First-principles data

zinc-blende gallium arsenide (F4̄3m, no. 216), vacant Ga site adjacent to a H interstitial defect (Va_Ga–Hᵢ), charge -1, spin 1/2, about Cs symmetry, nucleus: Ga with 4 As at 2.43 to 2.48 Å, 2.43 Å from the atom with the most spin, mean of 2 alike by HSE06 hybrid DFT (remark: probably depends on the cell's size) => spin density integrated over the atom's Voronoi cell 0.007 electrons, N_s↑ − N_s↓ in the atom's PAW sphere -0.002 electrons, l = 1 component of the spin population in the atom's PAW sphere 0.001 electrons, d-orbital spin population in the atom's PAW sphere 0.004 electrons
a-InGaZnO₄ at a low density of 5.24 g/cm³, O atom (bonded to 1 In, 1 Ga and 1 Zn; 3.98 Å from the defect) at interstitial H (charge +1; as a hydroxyl; nearest metals In at 2.6 Å, In at 2.7 Å, Ga at 3.0 Å, Ga at 3.1 Å and Zn at 3.1 Å) by LAK on r²SCAN geometries (remark: such values missed their lab check; a learned potential made the glass; the sign means little, as η is near 1) => C_Q(¹⁷O) -4.40 MHz
reactant complex of the gas-phase insertion Al(CH3CH(CH3)O)(CH3)2 + SiCl2 → Al(CH3CH(CH3)O)(SiCl2CH3)(CH3), singlet by ωB97X-D3(BJ) => r_Al–C (bond cleaved in the reaction) 2.32 Å, Mayer bond order of the Al–C bond broken in the reaction 0.34, Al–Si separation for the bond created by the reaction 3.00 Å, Mayer bond index of the Al-Si bond that the reaction creates 0.09, Si–C separation for the bond created by the reaction 1.99 Å, Mayer bond index of the Si-C bond that the reaction creates 0.90
wurtzite Al0.67Sc0.33N with Ga on 25% of the cation sites, stress-free, one quasi-random Al20Sc16Ga12N48 cell, single domain by DFT-LDA (remark: not checked against measurements) => elastic constant C11 302 GPa, elastic constant C12 155 GPa, elastic constant C13 137 GPa, elastic constant C33 207 GPa, elastic constant C44 90 GPa
Ru(0001) with a quarter monolayer of atomic oxygen adsorbed at hcp hollows in a (2×2) arrangement, N atom (bonded to N, and to Ru of the surface) of intact adsorbed N2O, coverage 0.99 per nm² by r²SCAN+rVV10 (remark: at best metastable, as a reacted form is lower) => N-N bond distance 1.13 Å, d(N–Ru_surf) 2.04 Å, height h above the top non-H atom of the adsorbate-free slab 0.9 Å
single W adatom on W(110) with a 3:1 W:Cu mixed surface layer by DFT (PBEsol) (remark: the same calculation in r2SCAN+rVV10 missed its lab check on metal adatoms; the added element's arrangement is assumed) => energy of adsorption from the free atom (negative for stable adsorption) -7.662 eV
ruthenium aluminide (Pm3̄m, no. 221), Al-site Ti at the (110) generalized stacking fault, at the energy maximum along the [001] slip path, by r2SCAN meta-GGA (remark: not checked against measurements; the reference site may not be converged; this method probably overstates the magnetism; the straight path's top, though a path that relaxes sideways is lower) => ΔE_seg (site adjacent to the fault plane, nearest position, negative = segregation favored) 0.567 eV, E_seg at the most stable site near the fault, negative for binding -0.019 eV
clean Mo(110) surface after uptake of 3.6 F atoms/nm², 0.84 nm² cell by r²SCAN+rVV10 (remark: from a provisional projection) => initial-state average ICOHP of the back bonds to Mo left unbroken, for surface Mo that gains 1 added F neighbours -2.27 eV, mean ICOHP per intact Mo–Mo back bond in the modified surface, surface Mo carrying 1 added F -2.18 eV
(2×1)-reconstructed Si(100) surface with each dimer atom capped by one H, reacted MeCHO (turned into C2H5O (with H from the slab, on Si)), coverage 0.85 per nm² by r²SCAN on r²SCAN+rVV10 geometries (remark: other products may be lower) => vacuum-level shift upon adsorption (vs. the adsorbate-free surface) -0.09 eV
Si(OSiH₃)(OH)₂-OSiH₃ + NH₄⁺/F⁻ (aqueous Si–O cleavage, SiO₂ cluster model), 3 further explicit waters, etchant at 1 mol/L, its parts already together, an alternative to the lowest path found, associative path by ωB97M-V/SMD//B3LYP-D4 (remark: this method missed its lab check) => overall free-energy barrier ΔG‡ (25 °C, largest climb from the reactants or any earlier minimum) 69.4 kJ/mol
La-doped HfO₂/SiO₂/Si(001), O atom (bonded to 2 Si at 1.63 to 1.67 Å with an angle of 135°; 3.5 Å from the defect's centre; 0.9 Å into the amorphous SiO2 from the Si/SiO2 interface at the channel's lower face) at a Si dangling bond (backed by three Si) (charge 0; spin moment 1 μB; 0.7 Å into the Si from the Si/SiO2 interface at the channel's lower face) in a stack by PBEsol ΔSCF on HSE06 geometries (remark: atoms' shifts narrowly missed their lab check; one small model of the interface; the mean of any spin-split line) => O 1s BE shift vs. the mean BE inside defect-free a-SiO₂ on the channel's top surface -0.87 eV
organosilicate glass (SiCOH) with two methyl groups to three Si (modelled as Si27C18O45H54), one Kr atom, at one cell's bottleneck, centred 1.54 Å from the nearest atom of the undisturbed glass, closest contact Kr to H 2.74 Å by r²SCAN+rVV10 (remark: not checked against measurements; the glass is a bond-switching model) => E_a for permeation (highest transition state on the easiest route through the glass vs. the free gas) 0.71 eV, bottleneck energy of the easiest diffusion path through the glass, relative to the most stable site 0.86 eV, ZPVE contribution to the permeation energy barrier 0.01 eV
the reaction SiH2CH2CHCH2* → SiHCH2CHCH2* + H* on Si-terminated NiSi2(111) by optB88-vdW//rev-vdW-DF2 (remark: the same calculation in rev-vdW-DF2 missed its lab check; the saddle is mainly another motion than the bond's breaking) => E_a from the adsorbed reactant 0.68 eV
amorphous indium gallium zinc oxide with an atomic ratio of In:Ga:Zn = 1:1:2, O atom (bonded to 1 In, 1 Ga and 1 Zn at 1.85 to 2.09 Å), defect-free, quenched sample 4 by r²SCAN with semicore states (remark: such values missed their lab check; a learned potential made the glass) => C_Q(¹⁷O) 5.41 MHz
cubic rocksalt (B1) Al₀.₇₅Sc₀.₂₅N doped with zirconium on 12.5% of the cation sites, charge-balanced by vacancies on 4.17% of the cation sites, stress-free, one quasi-random Al28Sc12Zr6N48 cell by r²SCAN+rVV10 => effective coordination number around N 5.4, mean bond distance of N to its bonded neighbours 2.105 Å
the reaction PH* → H* + P* on Al/Rh-terminated RhAl(110) by optB88-vdW//rev-vdW-DF2 (remark: the same calculation in rev-vdW-DF2 missed its lab check) => E_a from the adsorbed reactant 0.28 eV
Ta in place of one Rh atom 4.0 Å below the Rh(110) surface by r²SCAN+rVV10 on rescaled rev-vdW-DF2 geometries (remark: the same calculation in rev-vdW-DF2 missed its lab check on pure metals) => substitution energy of Ta for Rh relative to bulk Ta and bulk Rh -2.35 eV, impurity segregation energy, E(this site) − E(same site type 5.2 Å deep) -0.13 eV
gaseous Sb(iPr)Cl2⁺, doublet, cation of: dichloro(isopropyl)antimony by ωB97X-D3(BJ) => ZPE 2.587 eV
monoclinic arsenic triselenide (P2₁/c, no. 14), Mg-on-As substitution (Mg_As), on the 4e site with 3 Se neighbours at a mean 2.42 Å by r²SCAN+rVV10 with HSE06 band edges (remark: a further charge may be stable; this method missed its lab check) => lowest stable charge state q -1 e
the aqueous cleavage of the Si-H bond of SiH(SiH3)2-H (a cluster model of silicon) by water, 2 further explicit waters, in pure water, direct path with no adduct by ωB97M-V/SMD//B3LYP-D4 (remark: this method missed its lab check) => electronic part (gas phase) of the Gibbs activation barrier at 25 °C 103.6 kJ/mol, continuum solvation component of the Gibbs free energy barrier at 25 °C -3.4 kJ/mol, ZPE contribution to ΔG‡ at 25 °C -0.9 kJ/mol, thermal enthalpy correction to ΔG‡ (excluding ZPE) at 25 °C -6.4 kJ/mol, activation entropy term −TΔS‡ at 25 °C 52.9 kJ/mol
monoclinic zirconia (P2₁/c, no. 14), Hg-on-Zr substitution (Hg_Zr), net spin 1 μB at charge -3 and 0 μB at charge -4 by HISS (remark: one charge is never the lowest (negative U); it has rearranged away from the named sites; such values missed their lab check) => E(q = -3, R_eq of q = -4) − E(q = -3, R_eq of q = -3) 1.46 eV, Huang-Rhys parameter for charge state -3, from the relaxed geometry of charge state -4 97, accepting-mode phonon energy ħΩ for charge state -3, along the -3/-4 configuration coordinate 13 meV, E(q = -4, R_eq of q = -3) − E(q = -4, R_eq of q = -4) 1.66 eV, Huang-Rhys parameter for charge state -4, from the relaxed geometry of charge state -3 82, accepting-mode phonon energy ħΩ for charge state -4, along the -3/-4 configuration coordinate 18 meV
gas-phase dissociation HfCl4(PMe3)⁺ → HfCl4 + PMe3⁺ by ωB97M-V//ωB97X-D3(BJ) (remark: not checked against measurements) => ΔE of dissociation at 0 K 0.36 eV
MgO (Fm-3m), Na migration by the vacancy mechanism, path: the lowest for long-range travel, on Mg's site, paired with a vacancy of Mg, charge -3 by DFT (PBEsol) (remark: the pair may not be bound; a rival form or path lies close; not checked against measurements) => volume of migration, defined as +∂E_m/∂p 3.9 Å³, strain derivative of the migration barrier for biaxial strain in the (001) plane (tensile positive), minimum over orientations -143 meV/%, biaxial strain sensitivity of the activation energy for migration, (001) plane, tension positive, signed maximum over orientations -8 meV/%, minimum strain derivative of the migration barrier over orientations, uniaxial stress along [110] (tensile strain positive) -156 meV/%, maximum strain derivative of the migration barrier over orientations, uniaxial stress along [110] (tensile strain positive) 22 meV/%
a-WO₃ with 4.1 OH/nm² (W native oxide model), reaction O-H* + Ru(tmm)(CO)3 → O-Ru(CO)3(tmm·H)* (Ru(tmm)(CO)3 = tricarbonyl(trimethylenemethane)ruthenium) at a full inhibitor layer of acetic acid (bound by AcOH + OH* → C2H3O2* + H2O; 3.4 per nm²), 1.46 nm² cell by r²SCAN+rVV10 (remark: an unconfirmed saddle; one patch of a glass that a learned potential made) => Bader charge of the reacting O atom at the transition state -1.14 e, Bader charge of the reacting H atom at the transition state 0.41 e, Bader charge of the reacting Ru atom at the transition state 0.94 e, Bader charge of the reacting C atom at the transition state -0.28 e